DFT results

| formula | system | method | remark | result |
|---|---|---|---|---|
| clean Ru(0001) | reaction Ru(tmm)(CO)3 → C7H5O3Ru* + H* (by C-H scission; Ru(tmm)(CO)3 = tricarbonyl(trimethylenemethane)ruthenium) at a full inhibitor layer of hexanethiol (bound by HexSH → C6H13S* + ½ H2; 5.7 per nm²), less one molecule per cell,, cell footprint 1.57 nm², gas pressure set to 10 Pa | transition-state theory on r2SCAN+rVV10 | not checked against measurements; assumes that the H is carried off; with estimated vibrations | log10 of the net turnover frequency in s⁻¹ at 150 °C, neglecting competing reactions -9.1; log10 of the net turnover frequency in s⁻¹ at 250 °C, neglecting competing reactions -7.6; log10 of the net turnover frequency in s⁻¹ at 350 °C, neglecting competing reactions -6.6 |
| OH-terminated amorphous Al₂O₃ (7.2 OH nm⁻²) | reaction [C4H9O3P]H* + MoF6 → [C4H9O3P]MoF5* + HF at a full inhibitor layer of butylphosphonic acid (bound by BuPO3H2 + OH* → PC4H10O3* + H2O; 5.4 per nm²), less one molecule per cell,, cell footprint 1.11 nm², gas pressure set to 10 Pa | transition-state theory on rev-vdW-DF2//r2SCAN+rVV10 | not checked against measurements; from a constrained structure, not a true saddle; one patch of a glass that a learned potential made; the reference layer relaxed to a lower form; the slab has a lower form; with estimated vibrations | log10 of the net turnover frequency in s⁻¹ at 250 °C, neglecting competing reactions -2.4; log10 of the net turnover frequency in s⁻¹ at 400 °C, neglecting competing reactions -2.2; log10 of the net turnover frequency in s⁻¹ at 550 °C, neglecting competing reactions -2.1 |
| amorphous Ta2O5 with 4.7 OH per nm² | reaction O-H* + HfCl4 → O-HfCl3* + HCl at a full inhibitor layer of acetylacetone (enol) (bound by Hacac + OH* → C5H7O2* + H2O; 3.1 per nm²), 1.27 nm² cell, gas at 10 Pa | transition-state theory on r2SCAN+rVV10 | not checked against measurements; one patch of a glass that a learned potential made; the slab has a lower form; with estimated vibrations | log10 of the net turnover frequency in s⁻¹ at 150 °C, neglecting competing reactions 3.9; log10 of the net turnover frequency in s⁻¹ at 250 °C, neglecting competing reactions 4.1; log10 of the net turnover frequency in s⁻¹ at 350 °C, neglecting competing reactions 4.1 |
| aminated (001) surface of monoclinic HfO₂ with bridging NH₂ and OH densities of 3.8 and 3.8 nm⁻², respectively | reaction SiMe3(NMe2) → SiMe3* + NMe2* (SiMe3(NMe2) = (dimethylamino)trimethylsilane), cell footprint 1.06 nm², gas pressure set to 10 Pa | transition-state theory on HSE06-D3(BJ)//r2SCAN+rVV10 | r2SCAN+rVV10 missed its lab check on sticking probabilities; the product can fall back, so it assumes a further step that takes 1 s; the slab has a lower form; with estimated vibrations | log10 of the net turnover frequency in s⁻¹ at 150 °C, neglecting competing reactions -15.4; log10 of the net turnover frequency in s⁻¹ at 250 °C, neglecting competing reactions -15.4; log10 of the net turnover frequency in s⁻¹ at 350 °C, neglecting competing reactions -15.4; log10 of the net turnover frequency in s⁻¹ at 450 °C, neglecting competing reactions -15.4 |
| clean Cu(111) | reaction [C4H10O3P]* + MoCl5 → Cl* + [C4H10O3P]MoCl4* at a full inhibitor layer of butylphosphonic acid (bound by BuPO3H2 → PC4H10O3* + ½ H2; 5.4 per nm²), less one molecule per cell,, cell footprint 1.48 nm², gas pressure set to 10 Pa | transition-state theory on rev-vdW-DF2//r2SCAN+rVV10 | not checked against measurements; each molecule is taken to wait as the bound ion; from a constrained structure, not a true saddle; the adsorbed precursor is ionized, so this holds only at about one per cell; the product can fall back, so it assumes a further step that takes 1 s; the reference layer relaxed to a lower form; the top may be a constrained point on the way into the layer; with estimated vibrations | log10 of the net turnover frequency in s⁻¹ at 250 °C, neglecting competing reactions -14.9; log10 of the net turnover frequency in s⁻¹ at 400 °C, neglecting competing reactions -14.6; log10 of the net turnover frequency in s⁻¹ at 550 °C, neglecting competing reactions -14.4 |
| amorphous WO₃ surface bearing 4.1 OH groups per square nanometer, a model of the native oxide on W metal | reaction Hf(NMe2)4 → Hf(NMe2)3* + NMe2* (Hf(NMe2)4 = tetrakis(dimethylamido)hafnium), cell footprint 1.46 nm², gas pressure set to 10 Pa | transition-state theory on rev-vdW-DF2//r2SCAN+rVV10 | this method missed its lab check on sticking probabilities; a lower path may exist; one patch of a glass that a learned potential made; the product can fall back, so it assumes a further step that takes 1 s; with estimated vibrations | log10 of the net turnover frequency in s⁻¹ at 150 °C, neglecting competing reactions -0.6; log10 of the net turnover frequency in s⁻¹ at 250 °C, neglecting competing reactions -3.8; log10 of the net turnover frequency in s⁻¹ at 350 °C, neglecting competing reactions -6.2; log10 of the net turnover frequency in s⁻¹ at 450 °C, neglecting competing reactions -7.9 |
| amorphous SiO2 with 4.1 OH per nm² | reaction HCOOH → O2CH* + H* (by O-H scission, opening one of the surface's Si-O bonds), 1.45 nm² cell, gas at 10 Pa | transition-state theory on optB88-vdW//r2SCAN+rVV10 | r2SCAN+rVV10 missed its lab check on sticking probabilities; a lower path may exist; one patch of a glass that a learned potential made; the product can fall back, so it assumes a further step that takes 1 s; the slab has a lower form; with estimated vibrations | log10 of the net turnover frequency in s⁻¹ at 150 °C, neglecting competing reactions -4.4; log10 of the net turnover frequency in s⁻¹ at 250 °C, neglecting competing reactions -4.3; log10 of the net turnover frequency in s⁻¹ at 350 °C, neglecting competing reactions -5.9; log10 of the net turnover frequency in s⁻¹ at 450 °C, neglecting competing reactions -7.1 |
| amorphous Si3N4 with 4.3 NH2 and 4.3 NH per nm² | reaction [C2H3O2]* + RuCp2 → C5H5* + [C2H3O2]Ru(C5H5) (RuCp2 = bis(cyclopentadienyl)ruthenium) at a full inhibitor layer of acetic acid (bound by AcOH + NH2* → C2H3O2* + NH3; 4.3 per nm²), 1.16 nm² cell, gas at 10 Pa | transition-state theory on HSE06-D3(BJ)//r2SCAN+rVV10 | not checked against measurements; from a constrained structure, not a true saddle; its edge-sharing tetrahedra may be unusually reactive; one patch of a glass that a learned potential made; the final products' energy is unknown; the slab has a lower form; with estimated vibrations | log10 of the net turnover frequency in s⁻¹ at 150 °C, neglecting competing reactions -51.6; log10 of the net turnover frequency in s⁻¹ at 250 °C, neglecting competing reactions -41.8; log10 of the net turnover frequency in s⁻¹ at 350 °C, neglecting competing reactions -35.2 |
| hydroxylated monoclinic ZrO₂ (-111) surface with a bridging OH density of 4.5 nm⁻² | reaction O-H* + MoOF4 → O-MoOF3* + HF, cell footprint 1.33 nm², gas pressure set to 10 Pa | transition-state theory on r2SCAN+rVV10 | this method missed its lab check on sticking probabilities; a lower path may exist; includes a rearrangement of the surface; other bonds change too | log10 of the net turnover frequency in s⁻¹ at 150 °C, neglecting competing reactions 3.7; log10 of the net turnover frequency in s⁻¹ at 250 °C, neglecting competing reactions 4.2; log10 of the net turnover frequency in s⁻¹ at 350 °C, neglecting competing reactions 4.2; log10 of the net turnover frequency in s⁻¹ at 450 °C, neglecting competing reactions 4.2 |
| bare TiN(100) slab | reaction [C4H12NSi]* + Hf(NMe2)4 → NMe2* + [C4H12NSi]Hf(NMe2)3* (Hf(NMe2)4 = tetrakis(dimethylamido)hafnium) at a full inhibitor layer of bis(dimethylamino)dimethylsilane (bound by SiMe2(NMe2)2 → SiC4H12N* + C2H6N*; 1.1 per nm²), less one molecule per cell,, cell footprint 1.78 nm², gas pressure set to 10 Pa | transition-state theory on r2SCAN+rVV10 | not checked against measurements; from a constrained structure, not a true saddle; its electronic state is in doubt; the final products' energy is unknown; with estimated vibrations | log10 of the net turnover frequency in s⁻¹ at 150 °C, neglecting competing reactions -48.0; log10 of the net turnover frequency in s⁻¹ at 250 °C, neglecting competing reactions -36.4; log10 of the net turnover frequency in s⁻¹ at 350 °C, neglecting competing reactions -28.4 |
| clean W(110) | reaction AlMe2(OiPr) → AlC4H10O* + CH3* (AlMe2(OiPr) = isopropoxodimethylaluminium) at a full inhibitor layer of aniline (bound by aniline → C6H6N* + ½ H2; 2.0 per nm²), less one molecule per cell,, cell footprint 1.48 nm², gas pressure set to 10 Pa | transition-state theory on r2SCAN+rVV10 | not checked against measurements; from a constrained structure, not a true saddle; the product can fall back, so it assumes a further step that takes 1 s; with estimated vibrations | log10 of the net turnover frequency in s⁻¹ at 150 °C, neglecting competing reactions 4.3; log10 of the net turnover frequency in s⁻¹ at 250 °C, neglecting competing reactions 4.1; log10 of the net turnover frequency in s⁻¹ at 350 °C, neglecting competing reactions 3.6 |
| bare WC(0001), ending in W | reaction MoCl5 → MoCl4* + Cl* at a full inhibitor layer of aniline (bound by aniline → C6H6N* + ½ H2; 3.4 per nm²), less one molecule per cell,, cell footprint 0.88 nm², gas pressure set to 10 Pa | transition-state theory on optB88-vdW//r2SCAN+rVV10 | not checked against measurements; from a constrained structure, not a true saddle; the product can fall back, so it assumes a further step that takes 1 s; the true top may be higher; with estimated vibrations | log10 of the net turnover frequency in s⁻¹ at 250 °C, neglecting competing reactions -2.6; log10 of the net turnover frequency in s⁻¹ at 400 °C, neglecting competing reactions -2.0; log10 of the net turnover frequency in s⁻¹ at 550 °C, neglecting competing reactions -1.6 |